At the LAK on r²SCAN geometries level, an O atom (bonded to 2 In, 1 Ga and 1 Zn; to 1 In, 1 Ga and 1 Zn without the defect; 2.55 Å from the defect) at an O vacancy (charge +2; the missing O was bonded to 1 In, 1 Ga and 2 Zn; nearest metals Ga at 2.4 Å, In at 2.5 Å, Zn at 2.5 Å, Zn at 2.8 Å and Ga at 3.2 Å) in low-density a-InGaZnO$_4$ model with ρ = 5.53 g·cm⁻³ (remark: such values missed their lab check; a learned potential made the glass) shows a C_Q(¹⁷O) of -2.76 MHz.